DFT results

c-BN, vacancy–H defect pair (V(B)–Hᵢ), charge -1, spin 1/2, about Cs symmetry, nucleus: B with 4 N at 1.52 to 1.58 Å, 1.52 Å from the atom with the most spin by r2SCAN on HSE06 geometries -> ¹¹B quadrupolar coupling constant C_Q 0.48 MHz, Voronoi atomic spin population ρ -0.010 electrons